DFT results

Q: What does rev-vdW-DF2 give for Zr(CH<sub>3</sub>O) on Al-terminated D0₂₃-ZrAl<sub>3</sub>(110)?
A: The net adsorbate charge (Bader partitioning of the electron density) is 0.72 e, the adsorption-induced work function change at a coverage of one adsorbate per 1.47 nm² is -0.21 eV and the highest harmonic vibrational frequency of the adsorbate is 2978 cm-1.